Calculated properties

Crystal & Case & Method & Remark & ¹⁷O QCC (C_Q) [MHz] \\
\hline
amorphous form of InGaZnO₄ & O atom (bonded to 3 In and 1 Zn at 2.00 to 2.20 Å), quenched structure 2, no defects & HSE06 on r²SCAN geometries & such values missed their lab check; a learned potential made the glass & -1.71 \\